transition-state theory on PBEsol with r2SCAN+rVV10's prefactor gives an isolated Al adatom at an Ag-alloyed A-type step edge on Al(111) (Ag in alternate edge sites) (remark: the same calculation in r2SCAN+rVV10 missed its lab check on barriers; the adatom is metastable, as it's lower once it enters or rearranges the surface; the added element's arrangement is assumed) a hop frequency per pathway along the bottom of the step at 25 °C of 2.3e+06 s⁻¹, a hop frequency per pathway along the bottom of the step at 100 °C of 4.4e+07 s⁻¹, a hop frequency per pathway along the bottom of the step at 250 °C of 1.3e+09 s⁻¹ and a hop frequency per pathway along the bottom of the step at 400 °C of 8.8e+09 s⁻¹.